DFT results

At the DFT (PBEsol) level, Cd3Se4Zn [P-43m, cubic] shows a hole mass (harmonic mean over directions) of 0.159 m_e, a shear modulus (Hill average) of 17.95 GPa, a Young's modulus (Hill average) of 48.56 GPa, an elastic constant C11 of 69.14 GPa and an elastic constant C12 of 47.93 GPa.